crystal	case	method	remark	E_ads of the molecule (negative = bound) [eV]
clean (111) facet of Cu	Mo(C6H6)2 adsorbed, simulation cell cross-section 0.88 nm²	r²SCAN+rVV10	a structure isn't fully relaxed	-1.08
m-ZrO2(-111) hydroxylated with 4.5 bridging OH nm⁻²	tetrakis(dimethylamido)zirconium adsorbed on a full inhibitor layer of acetylacetone (enol) (bound by Hacac + OH* → C5H7O2* + H2O; 3.0 per nm²), less one molecule per cell,, simulation cell cross-section 1.33 nm²	ωB97M-V//r²SCAN+rVV10	not checked against measurements; the reference layer relaxed to a lower form	-1.20
wurtzite-type CoO(0001) surface with a bridging OH coverage of 5.7 nm⁻² (model of the native oxide of Co)	H2O adsorbed on a full inhibitor layer of 3-hexyne (bound by hexyne + H* → C6H11*; 2.8 per nm²), simulation cell cross-section 1.40 nm²	r²SCAN+rVV10	this method missed its lab check on layers' densities and losses; includes a rearrangement of the surface	-0.92
OH-terminated a-MoO3 (4.1 OH/nm²) as a model for molybdenum native oxide	MoCl5 adsorbed on a full inhibitor layer of butylphosphonic acid (bound by BuPO3H2 + OH* → PC4H10O3* + H2O; 3.4 per nm²), less one molecule per cell,, simulation cell cross-section 1.46 nm²	HSE06-D3(BJ)//r²SCAN+rVV10	not checked against measurements; includes a rearrangement of the surface; one patch of a glass that a learned potential made; the reference layer relaxed to a lower form	-1.18
non-crystalline SiO2 with an areal fluorine density of 4.1 atoms nm⁻²	MoOCl4 adsorbed, simulation cell cross-section 1.45 nm²	r²SCAN+rVV10	not checked against measurements; one patch of a glass that a learned potential made; the slab has a lower form	-0.70
clean (110) facet of W	tetrakis(dimethylamido)hafnium adsorbed on a full inhibitor layer of (3-aminopropyl)triethoxysilane (bound by APTES → SiC7H18NO2* + C2H5O*; 1.3 per nm²), simulation cell cross-section 1.48 nm²	optB88-vdW//r²SCAN+rVV10	not checked against measurements; its electronic state is in doubt; the reference layer relaxed to a lower form	-0.91
β-Si3N4(0001) with 6.0 Cl and 6.0 NH per nm²	bis(ethylcyclopentadienyl)ruthenium adsorbed, 1.50 nm² cell	rev-vdW-DF2//r²SCAN+rVV10	not checked against measurements	-0.53
clean (0001) facet of Ru	Si(NCO)4 adsorbed, simulation cell cross-section 1.01 nm²	optB88-vdW//r²SCAN+rVV10	not checked against measurements	-2.28